compound  space group  system  theory  remark  result  lab value
Ti2Nb2MoNi  #99  +3% (110) biaxial strain, out-of-plane dimension fixed  DFT (r2SCAN)  -  computed VBM–CBM gap 0.00 eV  -
Cd7BeS6Se2  #156  -  TPSS  doubtful: it includes the strain energy of another functional's geometry  ΔE_f -0.61 eV/atom  -
ZrPtS4  P2/m  +1% uniaxial strain along [001]  optB88-vdW  doubtful  directionally averaged hole effective mass (harmonic mean) 0.975 m0  -
ZrAgGe2  #129  with the lattice vectors of ZrCuGe2  DFT (LDA)  doubtful  electronic DOS in a window of about ±0.2 eV centered on the Fermi energy 0.387 states/eV per atom  -
Sr6N2BiAs  #225  -  mBJ  -  directionally averaged hole effective mass (harmonic mean) 0.321 m0  -
C16H24Cl2N2O4  #2  (001)-plane biaxial strain: +2%  HISS  -  computed VBM–CBM gap 2.95 eV  -
sigma-Ta2Al  -  (110)-plane biaxial strain: +2.4%  DFT (r2SCAN)  -  computed VBM–CBM gap 0.00 eV  unstrained Ta2Al (P42/mnm): band gap = 0 eV (metallic, no gap)
Zr4CuAl  #123  -  PET-OMat-S (machine-learned potential)  -  ΔE_f -0.20 eV/atom  -
YGe3  #63  6 GPa  hybrid DFT (HSE06)  -  volume per atom 19.2 Å³/atom  -
Cu2MnHfS4  Fmm2  -  DFT (PBEsol)  -  calculated density 5.250 g/cc; mean nearest-neighbour distance 2.301 Å; a-axis length 7.620 Å; unit-cell parameter b 7.633 Å; cell parameter along the c axis 10.63 Å; mean distance d_avg of the 4 nearest atoms from the Hf site 2.401 Å  -
Mg2BeCd3Te6  #156  -  DFT (LDA)  -  computed VBM–CBM gap 0.92 eV  -
TiNi6Sb  #123  -  TPSS  doubtful: it includes the strain energy of another functional's geometry  ΔE_f -0.33 eV/atom  -